Calculated properties

compound; system; method; result
clean Si(001) 2×1; reaction BH3(g) → BH2* + H* (dissociative adsorption) at neighbouring atoms of two dimers in one row (bare Ge and bare Ge), 2.36 nm² surface cell; r2SCAN+rVV10; "r(B-Ge), bond formed, in the product geometry 2.00 angstrom; r(H-Ge), bond formed, in the product geometry 1.54 angstrom"
H-covered Ge(110); "reaction BCl3(g) + H* → BCl2* + HCl(g) (exchange with a surface group; the two bonds swap partners) at a surface Ge atom, 1.36 nm² cell"; r2SCAN+rVV10; r(B-Ge), bond formed, in the product geometry 2.06 angstrom